Simulation summary

At the DFT-PBEsol level, AlGa2N4Sc (Pm, #6) shows an electron band mass of 0.27 m_e.
At the DFT-PBEsol level, Al6Re (Cmcm, #63) (+1.6% [100] uniaxial strain) shows an average DOS within approximately ±0.4 eV of the Fermi level of 0.244 states/eV per atom.
At the DFT-PBE level, HfNiSi2 (Pmn21) (+1.5% uniaxial strain along [100]) shows a maximum distance from Ni to its first-shell neighbors of 2.593 Å and an average lateral strain of -0.557 %.
According to PBE+U, F7Na4V (P1, #1) has a calculated gap between occupied and unoccupied bands at the sampled k-points (may overestimate the band gap, reported as 0 below 0.1 eV) of 2.69 eV.